DFT results

Formula  Symmetry  Case  Theory  Remark  Result
4H-SiC  P63mc  F on C's site, on the quasi-cubic site of C, net spin 0 μB at charge +1 and 1 μB at charge 0  HISS  this method missed its lab check  charge-state transition level (+/0) referenced to the VBM 3.26 eV; charge-state transition level (+/0) under the CBM 0.42 eV
monoclinic HfO2  No. 14  interstitial Ar (Ar_{i})  DD-RSH-CAM  the carriers may be the host's own; a lower state may be missing; this method missed its lab check  charge-state transition level (2+/0) referenced to the VBM 2.35 eV; charge-state transition level (2+/0) under the CBM 4.43 eV; charge-state transition level (0/-) referenced to the VBM 6.21 eV; charge-state transition level (0/-) under the CBM 0.57 eV